First-principles data

r2SCAN on r2SCAN+rVV10 geometries run on hydroxylated monoclinic HfO2(-111), with 2.3 terminal OH and 2.3 bridging OH per nm², surface O atom (bonded to 2 H and Hf; donating an H bond to O; 0.1 Å above the adsorbate-free surface's top heavy atom) beside reacted SF4 (split into F3S (on O) and F (on Hf)), coverage 0.76 per nm² (remark: other products may be lower) finished: ground-state QTAIM charge of O = -1.30 e, QTAIM charge of O in the presence of the core hole, including the hole's charge = -1.03 e